First-principles data

r2SCAN on r2SCAN+rVV10 geometries predicts that reacted MeSO3H (split into CH3O3S (on Si) and H (on N)) on a-Si₃N₄ with 4.3 NH₂/nm² and 4.3 NH/nm² (adsorption density 0.86 nm⁻²) (remark: one small patch, and a learned potential made the glass; the surface is metastable, as it has a lower form; other products may be lower) has a ΔE_vac relative to the adsorbate-free surface of -0.04 eV. r2SCAN on r2SCAN+rVV10 geometries gives intact adsorbed pyridine on bare Si(100), with buckled dimers (p(2×2)) (coverage 0.85 per nm²) a ΔE_vac relative to the adsorbate-free surface of -1.37 eV. r2SCAN on r2SCAN+rVV10 geometries predicts that the adsorbed product of the step O-H* + SiMe2(NMe2)2 → O-SiMe(NMe2)2* + CH4 on α-cristobalite SiO2(101) with 4.9 single silanols per nm² (coverage 0.61 per nm²) (remark: the product may have lower forms) has a ΔE_vac relative to the adsorbate-free surface of -0.61 eV. r2SCAN on r2SCAN+rVV10 geometries predicts that intact adsorbed CHF3 on hydroxylated (1̄11) face of monoclinic-phase HfO₂ bearing 2.3 terminal and 2.3 bridging OH groups per square nanometer (adsorption density 0.76 nm⁻²) has a ΔE_vac relative to the adsorbate-free surface of 0.06 eV. r2SCAN on r2SCAN+rVV10 geometries predicts that intact adsorbed BCl3 on pristine (0001) facet of α-phase Al₂O₃ (adsorption density 0.73 nm⁻²) (remark: at best metastable, as a reacted form is lower; a bond of the surface opens) has a ΔE_vac relative to the adsorbate-free surface of 0.08 eV. r2SCAN on r2SCAN+rVV10 geometries predicts that intact adsorbed MoO2Cl2 on bare monoclinic-phase ZrO₂ (1̄11) substrate (adsorption density 0.75 nm⁻²) (remark: at best metastable, as a reacted form is lower) has a ΔE_vac relative to the adsorbate-free surface of 0.82 eV. r2SCAN on r2SCAN+rVV10 geometries predicts that intact adsorbed CO2 on amorphous InGaZnO₄ bearing 6.9 OH groups per square nanometer (adsorption density 0.86 nm⁻²) (remark: one small patch, and a learned potential made the glass; the surface is metastable, as it has a lower form; at best metastable, as a reacted form is lower; a bond of the surface opens) has a ΔE_vac relative to the adsorbate-free surface of 0.80 eV. r2SCAN on r2SCAN+rVV10 geometries predicts that intact adsorbed BF3 on OH/4H-SiC(0001) (1 OH on every top-layer Si) (adsorption density 1.02 nm⁻²) (remark: an idealized termination) has a ΔE_vac relative to the adsorbate-free surface of 0.86 eV.